RbLiTeO<sub>3</sub>·2H<sub>2</sub>O (space group No. 1)
functional: r²SCAN
highest phonon frequency ω<sub>max</sub>: 3278 cm⁻¹
highest zone-centre LO frequency: 3278 cm⁻¹
average phonon frequency ⟨ω⟩: 772 cm⁻¹
Debye temperature from the mean lattice vibrational frequency: 1482 K
maximum phonon gap: 1364 cm⁻¹
phonon zero-point energy E<sub>ZP</sub>: 143.7 meV per atom